Simulation summary

Zr3SSe5 (P3m1), at 1 GPa by r2SCAN+D3(BJ) => volume change -2.950 %
TeSe2 (C2), +1.6% uniaxial strain along [010], other dimensions held by HSE06+D3 => theoretical direct band gap 1.835 eV
Co2GaGe (Fm-3m), +4.5% biaxial strain in the (001) plane, other dimensions held by TM => magnetization M 0.35 μB per atom
intermetallic ZrTi2Ru (P4/mmm) by RPA@r2SCAN => enthalpy of formation -0.32 eV per atom
GeSi7C2 (R3m), at 6 GPa by PBEsol => average volume per atom 15.4 Å³ per atom
CdZn5S4Se2 (P3m1), under +3.38% shear between [11-20] and [1-100] by DD-RSH-CAM+SOC => theoretical direct band gap 2.137 eV
ZrTiPd (P4/nmm) by HSE06 => mean density of states in a window of roughly ±0.2 eV centred on EF 0.577 states/eV per atom, Voigt–Reuss–Hill shear modulus 56.30 GPa, Young's modulus (Voigt–Reuss–Hill average) 149.0 GPa, c11 226.3 GPa, c12 81.84 GPa, c13 119.7 GPa
Bi2AsSeS (C2/m) by r²SCAN => theoretical E_gap 0.51 eV
intermetallic Ta4Mo (R-3m) by r²SCAN => mean density of states in a window of roughly ±0.2 eV centred on EF 1.036 states/eV per atom
HfP2O6F2 (P-3m1) by RS-DDH => theoretical E_gap 8.95 eV
intermetallic CoNi2Ga (P4/mmm) by PBEsol+SOC => mean density of states in a window of roughly ±0.4 eV centred on EF 1.214 states/eV per atom, maximum local spin moment 1.308 μ_B, maximum absolute local orbital moment 0.100 μ_B
brookite (TiO2), under uniaxial strain of +1.6% in the [001] direction by PET-OMat-S+D3(BJ) (machine-learned potential) => E_strain 1.668 meV/atom, uniaxial normal stress (compression negative) 3.162 GPa